Simulation summary

GGA-PBEsol run on rocksalt LuSe (space group Fm-3m, cubic) finished: temperature coefficient of the phonon-limited resistivity at room temperature = 0.34 % per K
r2SCAN+rVV10 run on SnN₂H₆Br₂ (space group Imm2, orthorhombic) finished: ΔH_f = -0.54 eV per atom